BeInGaSe4 in I-4 by r2SCAN -> formation energy from the elements -0.8 eV/atom
CuBeP in F-43m by HSE06 -> formation energy from the elements -0.2 eV/atom
lead fluoroberyllate in Pnma by r2SCAN -> formation energy from the elements -3.1 eV/atom
AgAuS in C2/m by PBEsol -> formation energy from the elements -0.1 eV/atom
LaLu5Pd4 in P4/mmm by r2SCAN -> formation energy from the elements -0.7 eV/atom
barium zincate in Pnma, non-spin-polarized by r2SCAN -> formation energy from the elements -2.2 eV/atom
LiMg2Bi in Fm-3m by r2SCAN -> formation energy from the elements -0.1 eV/atom
ZrCu2Si2 in I4/mmm by r2SCAN -> formation energy from the elements -0.5 eV/atom